Computed values

According to HSE06, Ti4Mo3Cu [Pmmm] has a density of states N(E) averaged over approximately E_F ± 0.2 eV of 0.828 states/eV per atom. At the r²SCAN level, Mn2CoAl3 [P4/mmm, No. 123] shows a density of states N(E) averaged over approximately E_F ± 0.2 eV of 0.383 states/eV per atom, a DOS spin polarization near E_F of -29.17 % and a maximum spin magnetic moment on a single atom of 2.908 μ_B. At the HSE12s level, NbZrCGe [P-6m2, No. 187] shows a density of states N(E) averaged over approximately E_F ± 0.2 eV of 0.473 states/eV per atom. At the LDA level, Cd2Zr2Zn [I4/mmm, No. 139] shows a density of states N(E) averaged over approximately E_F ± 0.2 eV of 0.653 states/eV per atom. At the HSE06 level, TaMo5 [P-3m1, No. 164] shows a density of states N(E) averaged over approximately E_F ± 0.2 eV of 0.461 states/eV per atom. According to r²SCAN+SOC, MnCoSi4 [P4/mmm] has a density of states N(E) averaged over approximately E_F ± 0.2 eV of 0.510 states/eV per atom, a maximum spin magnetic moment on a single atom of 0.658 μ_B and a maximum absolute m_orb over all atomic sites of 0.019 μ_B. According to PBEsol, TiZnSb [P4/nmm, No. 129] has a density of states N(E) averaged over approximately E_F ± 0.2 eV of 0.960 states/eV per atom, a shear modulus (VRH average) of 31.04 GPa, a Young's modulus (Voigt–Reuss–Hill average) of 83.45 GPa, a single-crystal elastic constant C11 of 128.0 GPa, a single-crystal elastic constant C12 of 108.3 GPa and a single-crystal elastic constant C13 of 60.88 GPa. At the PBEsol level, GeSi6C [R3m] (at 15 GPa) shows a density of states N(E) averaged over approximately E_F ± 0.2 eV of 0.100 states/eV per atom. At the MS1 level, Mo2VSi3 [Amm2, No. 38] shows a density of states N(E) averaged over approximately E_F ± 0.2 eV of 0.485 states/eV per atom. According to PBEsol, TiVC [P2_1/m, No. 11] has a density of states N(E) averaged over approximately E_F ± 0.2 eV of 0.767 states/eV per atom, a direction-averaged Drude plasma frequency of 3.465 eV and a mean ρ_0 × λ over crystal directions of 11.22 10⁻¹⁶ Ω m². At the optB86b-vdW level, V2Mo [Fmmm, No. 69] shows a density of states N(E) averaged over approximately E_F ± 0.2 eV of 1.133 states/eV per atom and a mean magnitude of the group velocity on the Fermi surface of 4.407 10⁵ m/s. At the HSE06 level, BaPdGeSi2 [I4mm, No. 107] shows a density of states N(E) averaged over approximately E_F ± 0.2 eV of 0.309 states/eV per atom. According to r²SCAN, W2TiSi2C5 [R3m, No. 160] (ε = +3% along [0001], all other strain components zero) has a density of states N(E) averaged over approximately E_F ± 0.2 eV of 0.334 states/eV per atom, an energy relative to the unstrained structure of 13.21 meV atom⁻¹ and a σ (uniaxial, tension positive) of 11.62 GPa. At the HISS+SOC level, W4Nb3Mo [Cm, No. 8] (+1.5% (001) biaxial strain) shows a density of states N(E) averaged over approximately E_F ± 0.2 eV of 0.424 states/eV per atom, an energy relative to the unstrained structure of 8.612 meV atom⁻¹ and an average in-plane stress (tensile positive) of 5.703 GPa. According to LDA (VWN), Ba2SrCaAg [P4/mmm] has a density of states N(E) averaged over approximately E_F ± 0.2 eV of 0.942 states/eV per atom. According to PBEsol, Pt6SiGe3 [C2/m, No. 12] (+1.6% axial strain in the [100] direction) has a density of states N(E) averaged over approximately E_F ± 0.2 eV of 0.375 states/eV per atom, an energy relative to the unstrained structure of 1.752 meV atom⁻¹ and a σ (uniaxial, tension positive) of 2.152 GPa.